Sr3TaTi2O9 (space group P-3m1), neutral Sr-on-Ti antisite, 45-atom cell, from the pure elements by rev-vdW-DF2 (remark: doubtful: it includes the strain energy of another functional's geometry) -> defect formation energy 4.19 eV
CaGe2P2 (space group R-3m, rhombohedral), Ar_i⁰ defect, 35-atom cell, from the pure elements by DFT (LDA) (remark: doubtful: it includes the strain energy of another functional's geometry) -> defect formation energy 4.61 eV
Co4NbTi (space group C2/m, monoclinic), V_Nb⁰ defect, 36-atom cell, from the pure elements by SevenNet-l3i5 (machine-learned potential) -> defect formation energy 2.20 eV
Sn3Ge7Si6 (space group Cm), neutral Ge-on-Si antisite (site 6 of 6), 48-atom cell, from the pure elements by rev-vdW-DF2 (remark: doubtful: it includes the strain energy of another functional's geometry) -> defect formation energy -0.05 eV
Ta4CN (space group C2/m), neutral N-on-C antisite, 36-atom cell, from the pure elements by PET-OMat-S (machine-learned potential) -> defect formation energy -0.54 eV
Y2Ta2C3 (space group P-1), neutral C vacancy (next to 2 Ta), 35-atom cell, from the pure elements by DFT-HSE06 (remark: doubtful: it includes the strain energy of another functional's geometry) -> defect formation energy 2.07 eV
Al4Ca2Ga3Zn (space group P-4m2, tetragonal), Ga_i⁰ defect, 30-atom cell, from the pure elements by r2SCAN+D4 -> defect formation energy 2.33 eV
AlAsGaN (space group Cm, monoclinic), V_Al⁰ defect (next to 3 N), 36-atom cell, from the pure elements by MACE-MPA-0 (machine-learned potential) (remark: doubtful: it relaxed to a cell whose proportions differ from the given one's by over 8%) -> defect formation energy 3.71 eV
Se10Sn3Ta2 (space group P-1, triclinic), V_Ta⁰ defect, 30-atom cell, from the pure elements by DFT-r2SCAN (remark: doubtful: it includes the strain energy of another functional's geometry) -> defect formation energy 3.81 eV
germanium (Ge) (space group P42/mnm, tetragonal), V_Ge⁰ defect (site 2 of 2), 48-atom cell, from the pure elements by PET-OMat-S+D3(BJ) (machine-learned potential) -> defect formation energy 2.36 eV
GaIn3PSb3 (space group P1, triclinic), In_i⁰ defect, 32-atom cell, from the pure elements by DFT (LDA) (remark: doubtful: it includes the strain energy of another functional's geometry) -> defect formation energy 1.38 eV
HfTa3Nb2N6 (space group P3m1), neutral N interstitial, 48-atom cell, from the pure elements by DFT-PBEsol -> defect formation energy 3.97 eV
Mg4Sr3Y (space group P4/mmm, tetragonal), Sr_Y⁰ defect, 32-atom cell, from the pure elements by DFT-HSE06 (remark: doubtful: it includes the strain energy of another functional's geometry) -> defect formation energy 0.23 eV
TiNi5Si (space group P4/mmm), neutral Ni vacancy (11-fold site), 28-atom cell, from the pure elements by DFT-HSE06 (remark: doubtful: it includes the strain energy of another functional's geometry) -> defect formation energy 1.89 eV
Al4IrPt3Y2 (space group P-4m2, tetragonal), Pt_Ir⁰ defect, 40-atom cell, from the pure elements by DFT-HSE06 (remark: doubtful: it includes the strain energy of another functional's geometry) -> defect formation energy -0.38 eV
Ir2La5O12 (space group C2/m, monoclinic), V_La⁰ defect (site 3 of 3), 38-atom cell, from the pure elements by DFT-PBEsol -> defect formation energy 10.34 eV
Mo3S7TaTe (space group P3m1, trigonal), V_Mo⁰ defect (site 1 of 3), 36-atom cell, from the pure elements by r2SCAN+SOC (remark: doubtful: it includes the strain energy of another functional's geometry) -> defect formation energy 3.96 eV
Mg3IrZn8 (space group P3m1), neutral Zn-on-Mg antisite (next to 1 Ir, 3 Mg and 12 Zn), 36-atom cell, from the pure elements by DFT (LDA) (remark: doubtful: it includes the strain energy of another functional's geometry) -> defect formation energy 1.10 eV
As4CuZr2 (space group P-4m2, tetragonal), Zr_Cu⁰ defect, 28-atom cell, from the pure elements by PET-OMat-S (machine-learned potential) -> defect formation energy 0.59 eV
CGe5Si5Sn (space group Pmm2, orthorhombic), V_Sn⁰ defect, 48-atom cell, from the pure elements by r2SCAN+SOC (remark: doubtful: it includes the strain energy of another functional's geometry) -> defect formation energy 0.14 eV
CRh3Sc (space group Pm-3m, cubic), Rh_Sc⁰ defect, 35-atom cell, from the pure elements by DFT-HSE06 (remark: doubtful: it includes the strain energy of another functional's geometry) -> defect formation energy 4.70 eV
AlB2Ir5Mg2 (space group P4/mbm, tetragonal), V_Ir⁰ defect (14-fold site), 40-atom cell, from the pure elements by r2SCAN+SOC -> defect formation energy 2.00 eV
BiNaO6Zr2 (space group C2/m, monoclinic), V_O⁰ defect (3-fold site), 30-atom cell, from the pure elements by SevenNet-l3i5 (machine-learned potential) -> defect formation energy 4.38 eV
Ca2GeSnTe4 (space group P2/m, monoclinic), V_Ca⁰ defect (site 2 of 2), 32-atom cell, from the pure elements by DFT-PBEsol -> defect formation energy 3.94 eV
Ta5GaSi2 (space group I4/mcm), neutral Ga vacancy, 32-atom cell, from the pure elements by SCAN+rVV10 (remark: doubtful: it includes the strain energy of another functional's geometry) -> defect formation energy 4.59 eV
Ag3KNa2P2 (space group R-3m, rhombohedral), Na_i⁰ defect, 32-atom cell, from the pure elements by DFT-HSE06 (remark: doubtful: it includes the strain energy of another functional's geometry) -> defect formation energy 1.30 eV
CdHgSeTe (space group R3m, rhombohedral), Hg_Cd⁰ defect, 28-atom cell, from the pure elements by DFT-HSE06 (remark: doubtful: it includes the strain energy of another functional's geometry) -> defect formation energy 0.70 eV
AsGa3In2P4 (space group Cm, monoclinic), V_P⁰ defect (next to 2 Ga and 2 In), 30-atom cell, from the pure elements by DFT-r2SCAN -> defect formation energy 3.25 eV
FeRh3Sc4 (space group I4/mmm, tetragonal), V_Sc⁰ defect, 32-atom cell, from the pure elements by DFT-r2SCAN (remark: doubtful: the cells may be in different spin or electronic states, so their differences needn't come from the stated change) -> defect formation energy 3.13 eV
Pt4Sn (space group C2/c), neutral Pt vacancy (11-fold site), 30-atom cell, Pt-rich by DFT-HSE06 (remark: doubtful: it includes the strain energy of another functional's geometry) -> defect formation energy 1.29 eV
GeSi5Sn4 (space group Imm2, orthorhombic), V_Sn⁰ defect (site 3 of 4), 30-atom cell, from the pure elements by DFT-PBEsol -> defect formation energy 2.88 eV
Co2NiTa (space group P4/mmm, tetragonal), Co_Ni⁰ defect, 32-atom cell, from the pure elements by PET-OMat-S (machine-learned potential) -> defect formation energy 0.17 eV